Simulation summary

crystal & case & functional & remark & quadrupole interaction constant C_Q of the ⁷¹Ga nucleus [MHz] & quadrupolar asymmetry parameter η$_{Q}$ \\
\hline
a-Ga-Zn-O (cation ratio Ga:Zn = 5:1) & Ga atom (bonded to 5 O; to 4 O without the defect; 2.45 Å from the defect) at interstitial H (charge +1; as a hydroxyl; nearest metals Ga at 2.4 Å, Ga at 2.4 Å, Ga at 2.5 Å, Ga at 2.9 Å and Zn at 3.1 Å) & r²SCAN & such values missed their lab check; a learned potential made the glass & 19.0 & 0.45 \\